{"formula": "Ni3AuSb8", "sg": "No. 148", "xc": "PET-OMat-S (machine-learned potential)", "average volume per atom [A^3/atom]": 22.0}
{"formula": "Ni2TlSe2", "sg": "I4/mmm", "case": "(101) surface, 3.7 Å film", "xc": "DFT-LDA", "DOS near E_F (about ±0.2 eV) [states/eV per atom]": 0.814}
{"formula": "La2Au4AgGa3", "sg": "No. 21", "case": "Co_Au (site 2 of 3), 1 in every 12 substituted", "xc": "GGA-PBEsol", "DOS near E_F (about ±0.4 eV) [states/eV per atom]": 0.589, "degree of spin polarisation around E_F [%]": -0.96, "net spin magnetisation per cell [μB]": 0.723, "largest local magnetic moment (spin contribution) [μB]": 0.788}
{"formula": "MoWPd2Pt2", "sg": "No. 25", "xc": "GGA-PBEsol", "ΔE_f [eV atom⁻¹]": -0.28}
{"formula": "W4Mo4Cr", "sg": "Fmmm", "case": "(010) surface, 18.7 Å film", "xc": "r2SCAN meta-GGA", "average distance from each atom to its closest neighbor [angstrom]": 2.613, "separation of the film's two opposite outermost atomic planes [angstrom]": 17.02, "shortest interatomic distance [angstrom]": 2.329}
{"formula": "HgZn4Te5", "sg": "No. 119", "xc": "HSE06 hybrid DFT", "ΔE_f [eV atom⁻¹]": -0.54}
{"formula": "TiVN", "sg": "No. 14", "xc": "r2SCAN meta-GGA", "average volume per atom [A^3/atom]": 11.2}
{"formula": "Fe12Pd3Pt", "sg": "No. 229", "xc": "GGA-PBEsol", "total magnetic moment per atom [Bohr magnetons per atom]": 2.07}
{"formula": "SnGeSe3", "sg": "P21/c", "case": "sheet, 1 layer", "xc": "HISS", "computed direct band gap [eV]": 2.495, "reciprocal of the direction-averaged inverse hole effective mass [m₀]": 1.993}
{"formula": "TiTaSb", "sg": "I4/mmm", "case": "(100) surface, 4.0 Å film", "xc": "HSE06 hybrid DFT", "DOS near E_F (about ±0.2 eV) [states/eV per atom]": 0.893}
{"formula": "ZrTiO4", "sg": "P2/c", "xc": "r2SCAN meta-GGA", "electron effective mass [m₀]": 2.05}
{"formula": "Mg3Zn4S7", "sg": "No. 8", "case": "neutral F_i, relative to the pure elements, supercell of 42 atoms", "xc": "r2SCAN meta-GGA", "E_f [eV]": -2.18}
{"formula": "AlB2P2As", "sg": "No. 119", "case": "(100) surface plane, t_film = 6.9 Å", "xc": "SCAN", "workfunction [eV]": 4.95}
{"formula": "ScTiGe4", "sg": "Amm2", "xc": "MACE-MPA-0 (machine-learned potential)", "average volume per atom [A^3/atom]": 17.3}
{"formula": "Cu2InAlSe4", "sg": "No. 121", "case": "(100) surface plane, t_film = 8.5 Å", "xc": "r2SCAN meta-GGA", "IP [eV]": 4.95}
{"formula": "Rb2NbO3F", "case": "(100) surface slab, thickness ≈ 10 Å, Cs substituted for the outermost Rb", "xc": "vdW-DF3-opt1", "IP [eV]": 3.82}
{"formula": "SrThBr6", "sg": "Pmma", "xc": "HISS", "computed direct band gap [eV]": 4.292, "reciprocal of the direction-averaged inverse hole effective mass [m₀]": 1.213}
{"formula": "MgSnZn2O4", "sg": "No. 8", "case": "(010) surface plane, t_film = 5.0 Å", "xc": "GGA-PBEsol", "computed VBM–CBM gap [eV]": 2.16}
{"formula": "MgZn2-type ZrRe2", "xc": "PET-MAD-S 1.6 (machine-learned potential)", "ΔE_f [eV atom⁻¹]": -0.41}
{"formula": "MgZnO2", "sg": "Pmc21", "case": "(010) surface, 11.2 Å film", "xc": "GGA-PBEsol", "conduction band minimum below the vacuum level [eV]": 3.49}
{"formula": "SrCuIn3", "sg": "No. 107", "case": "(100) surface plane, t_film = 4.5 Å", "xc": "r2SCAN+SOC", "remark": "doubtful: it includes the strain energy of another functional's geometry", "surface energy σ [J/m2]": 0.79}
{"formula": "stannite Cu2HgSiTe4", "case": "W_Hg, 1 in every 4 substituted", "xc": "OFR2", "remark": "doubtful: it includes the strain energy of another functional's geometry", "substitution energy [eV]": 3.30}
{"formula": "InSe", "case": "free-standing 2D crystal", "xc": "rSCAN", "conduction band minimum below the vacuum level [eV]": 4.36}
{"formula": "NbCu2", "sg": "No. 194", "case": "neutral Cu_Nb, supercell size: 36 atoms, chemical potential limit: Cu-rich", "xc": "HSE06 hybrid DFT", "remark": "doubtful: it includes the strain energy of another functional's geometry", "E_f [eV]": 0.04}
{"formula": "InGaAl8As4Sb6", "sg": "No. 6", "xc": "DFT-LDA", "ΔE_f [eV atom⁻¹]": -0.22}
{"formula": "1T-VBr2", "case": "free-standing 2D crystal, 1L nanosheet", "xc": "HISS", "remark": "not the ground state", "conduction band minimum below the vacuum level [eV]": 2.11}
{"formula": "CrAl8", "sg": "No. 139", "case": "neutral Vac_Al (next to 10 Al and 2 Cr), 27-atom simulation cell", "xc": "HSE06 hybrid DFT", "remark": "doubtful", "degree of spin polarisation around E_F [%]": 9.44, "net spin magnetisation per cell [μB]": 10.28}
{"formula": "Cu2SiS3", "sg": "No. 43", "case": "(010) surface plane, t_film = 16.5 Å", "xc": "r2SCAN meta-GGA", "surface energy σ [J/m2]": 0.47}
{"formula": "In6PSb5", "sg": "No. 5", "case": "(100) surface plane, t_film = 20.4 Å", "xc": "r2SCAN meta-GGA", "surface energy σ [J/m2]": 0.44}
{"formula": "In2Ga2Se3S", "sg": "No. 42", "xc": "HSE06 hybrid DFT", "remark": "doubtful: it includes the strain energy of another functional's geometry", "alloy formation enthalpy from the I4/mcm parent compounds InGaSe2 and InGaS2 [meV atom⁻¹]": 1.410}
{"formula": "ZnIn2S4", "sg": "No. 186", "case": "free-standing 2D crystal, 1L nanosheet", "xc": "rev-vdW-DF2", "average distance from each atom to its closest neighbor [angstrom]": 2.434, "distance between the outermost atomic planes [angstrom]": 9.551, "cell length a [angstrom]": 3.893}
{"formula": "MoSi2-type Ti2Pd", "case": "Rh_Ti, 1 in every 18 substituted", "xc": "r2SCAN+SOC", "remark": "doubtful: it includes the strain energy of another functional's geometry", "substitution energy [eV]": -0.04}